DFT results

crystal; symmetry; case; functional; lowest Γ-point phonon frequency excluding acoustic modes (imaginary reported as negative) [cm-1]; mean high-frequency relative permittivity; directionally averaged long-wavelength refractive index
SrCu2O2; I41/amd; +0.8% biaxial strain in the (001) plane; DFT (PBE); 54.36; 5.856; 2.420